First-principles data

formula, space group, theory, formation energy [eV per atom]
ScInO3, "Imma, #74", r2SCAN, -2.71